DFT results

Q: What does DD-r2SCAN give for the Cl_i–V_Si center in c-silicon (net spin 0 μB at charge +1 and 1 μB at charge 0) (remark: may be a broken-symmetry spin state; such values missed their lab check)?
A: The luminescence band width at 0 K for capture of an electron by the defect with charge +1 is 0.03 eV and the emission bandwidth at 0 K for hole capture by a center of charge 0 is 0.08 eV.